First-principles data

| Crystal | Symmetry | System | Functional | Remark | Result |
|---|---|---|---|---|---|
| ordered Sr0.5Ca0.5O2 | C2 | Ba incorporated on the Ca sublattice, 1 out of 9 | r²SCAN | - | lattice constant a 7.082 Å; unit-cell parameter b 3.722 Å; unit cell dimension c 7.285 Å; average of the 8 shortest interatomic distances from the doping site 2.709 Å; atomic volume change ΔΩ/Ω_0 1.108 % |
| PtCu2 | P-3m1 | (11-20) surface, 4.0 Å film | PBEsol | - | calculated bandgap 0.00 eV |
| HgZnTe2 | I-42d | (110) surface, 11.1 Å film | HSE12s | doubtful: it includes the strain energy of another functional's geometry | surface formation energy 0.21 J/m² |
| Ag2 Al3 Cu7 (010) surface | Imm2 | 11.1 Å thin film | HSE06 | - | calculated bandgap 0.00 eV |